Simulation summary

AgGaTeS (space group Cc) by r2SCAN+rVV10 => electrons per atom (filled shells, Ag 4d) 9.9, band centre from the valence band top (filled shells, Ag 4d) -3.57 eV, electrons per atom (filled shells, Ga 4s) 1.1, band centre from the valence band top (filled shells, Ga 4s) -7.67 eV, electrons per atom (filled shells, Ga 4p) 1.8, electrons per atom (filled shells, Te 5s) 1.7
Ba2Ag4AuGa3 (space group P-4m2) by DFT (r2SCAN) => electrons per atom (filled shells, Ba 5p) 6.0, band centre from the Fermi level (filled shells, Ba 5p) -13.74 eV, electrons per atom (filled shells, Ag 4d) 9.8, band centre from the Fermi level (filled shells, Ag 4d) -5.12 eV, electrons per atom (filled shells, Au 5d) 9.8, band centre from the Fermi level (filled shells, Au 5d) -4.29 eV
YPtGa4 (space group #63) by DFT (r2SCAN) => electrons per atom (filled shells, Y 4d) 2.2, band centre from the Fermi level (filled shells, Y 4d) -2.95 eV, electrons per atom (filled shells, Pt 5d) 8.9, band centre from the Fermi level (filled shells, Pt 5d) -4.39 eV, electrons per atom (filled shells, Ga 4s) 1.1, band centre from the Fermi level (filled shells, Ga 4s) -6.72 eV
NdZnPO (space group #166) by DFT (r2SCAN) => electrons per atom (filled shells, O 2p) 4.8, band centre from the valence band top (filled shells, O 2p) -4.08 eV
MgCdTe2 (space group #122) by r2SCAN+rVV10 => electrons per atom (filled shells, Cd 4d) 10, band centre from the valence band top (filled shells, Cd 4d) -7.97 eV, electrons per atom (filled shells, Te 5s) 1.9, band centre from the valence band top (filled shells, Te 5s) -10.39 eV, electrons per atom (filled shells, Te 5p) 5.2, band centre from the valence band top (filled shells, Te 5p) -1.66 eV
K3TlCe2Se6 (space group #12) by r2SCAN+rVV10 => electrons per atom (filled shells, K 3p) 6.0, band centre from the valence band top (filled shells, K 3p) -13.47 eV, electrons per atom (filled shells, Tl 6s) 1.9, band centre from the valence band top (filled shells, Tl 6s) -3.74 eV, electrons per atom (filled shells, Tl 6p) 1.1, electrons per atom (filled shells, Ce 5d) 2.1
Zr3PdZn8 (space group #160) by DFT (r2SCAN) => electrons per atom (filled shells, Zr 4d) 3.6, band centre from the Fermi level (filled shells, Zr 4d) -1.84 eV, electrons per atom (filled shells, Pd 4d) 9.4, band centre from the Fermi level (filled shells, Pd 4d) -3.35 eV, electrons per atom (filled shells, Zn 3d) 9.9, band centre from the Fermi level (filled shells, Zn 3d) -7.63 eV
CdTiGeO5 (space group #15) by DFT (r2SCAN) => electrons per atom (filled shells, Cd 4d) 10, band centre from the valence band top (filled shells, Cd 4d) -6.31 eV, electrons per atom (filled shells, Ti 3d) 1.9, band centre from the valence band top (filled shells, Ti 3d) -3.03 eV, electrons per atom (filled shells, Ge 4s) 0.5, band centre from the valence band top (filled shells, Ge 4s) -6.89 eV
Mg3Pd3Ga8 (space group Immm) by DFT (r2SCAN) => electrons per atom (filled shells, Pd 4d) 9.4, band centre from the Fermi level (filled shells, Pd 4d) -3.71 eV, electrons per atom (filled shells, Ga 4s) 1.1, band centre from the Fermi level (filled shells, Ga 4s) -6.76 eV, electrons per atom (filled shells, Ga 4p) 2.4, band centre from the Fermi level (filled shells, Ga 4p) -3.65 eV
ZrRhIn (space group #189) by DFT (r2SCAN) => electrons per atom (filled shells, Zr 4d) 2.9, band centre from the Fermi level (filled shells, Zr 4d) -2.18 eV, electrons per atom (filled shells, Rh 4d) 8.3, band centre from the Fermi level (filled shells, Rh 4d) -2.59 eV, electrons per atom (filled shells, In 5s) 1.1, band centre from the Fermi level (filled shells, In 5s) -6.24 eV
RbTlMoO4 (space group #11) by DFT (r2SCAN) => electrons per atom (filled shells, Rb 4p) 6.0, band centre from the valence band top (filled shells, Rb 4p) -9.18 eV, electrons per atom (filled shells, Tl 6s) 1.8, band centre from the valence band top (filled shells, Tl 6s) -3.07 eV, electrons per atom (filled shells, Tl 6p) 0.6, band centre from the valence band top (filled shells, Tl 6p) -2.78 eV
Ca2CoF7 (space group #62) by r2SCAN+U => electrons per atom (filled shells, Co 3d) 6.6, band centre from the valence band top (filled shells, Co 3d) -4.11 eV, electrons per atom (filled shells, F 2p) 5.7, band centre from the valence band top (filled shells, F 2p) -1.80 eV
LaYAg2 (space group #123) by DFT (r2SCAN) => electrons per atom (filled shells, Ag 4d) 9.7, band centre from the Fermi level (filled shells, Ag 4d) -5.13 eV
W3MoTe2Se6 (space group #156) by r2SCAN+rVV10 => electrons per atom (filled shells, Te 5p) 4.1, band centre from the valence band top (filled shells, Te 5p) -3.34 eV, electrons per atom (filled shells, Se 4p) 4.2, band centre from the valence band top (filled shells, Se 4p) -3.93 eV
ScCuIn2 (space group Cmcm) by DFT (r2SCAN) => electrons per atom (filled shells, Sc 3d) 1.8, band centre from the Fermi level (filled shells, Sc 3d) -1.74 eV, electrons per atom (filled shells, Cu 3d) 9.7, band centre from the Fermi level (filled shells, Cu 3d) -3.65 eV, electrons per atom (filled shells, In 5s) 1.1, band centre from the Fermi level (filled shells, In 5s) -6.29 eV
Fe2MnGe (space group #216) by DFT (r2SCAN) => electrons per atom (filled shells, Ge 4p) 3.4, band centre from the Fermi level (filled shells, Ge 4p) -4.61 eV